First-principles data

* trigonal Br3 Cl3 Ti1 Zr1 [P31m], (0001) biaxial strain, ε = -0.5%: PBE+D3(BJ) out-of-plane strain ε_⊥ for the (0001) orientation 0.071 %
* rhombohedral Al1 As4 Ga6 N3 [R3m], (0001) biaxial strain, ε = -1%: DFT-PBEsol out-of-plane strain ε_⊥ for the (0001) orientation 0.523 %
* trigonal Al3 In3 N5 P1 [P3m1], (0001) biaxial strain, ε = +1.5%: DFT (r2SCAN) out-of-plane strain ε_⊥ for the (0001) orientation -0.952 %
* Fe2P-type Pd₂Ge, (0001) biaxial strain, ε = +1.5%: DFT-PBEsol out-of-plane strain ε_⊥ for the (0001) orientation -2.922 %
* rhombohedral Ca1 Mn4 O8 [R3̄m], (0001) biaxial strain, ε = -1%: DFT-PBEsol out-of-plane strain ε_⊥ for the (0001) orientation 0.740 %
* wurtzite MgTe, (0001) biaxial strain, ε = -0.5%: DFT-PBE out-of-plane strain ε_⊥ for the (0001) orientation 0.415 %
* rhombohedral ordered Ge₀.₂₅Si₀.₇₅ [R3m], (0001) biaxial strain, ε = +1%: DFT-PBEsol out-of-plane strain ε_⊥ for the (0001) orientation -0.431 %
* rhombohedral Gd1 Na1 S1 Se1 [R3m], (0001) biaxial strain, ε = +1.5%: DFT-PBEsol out-of-plane strain ε_⊥ for the (0001) orientation -1.206 %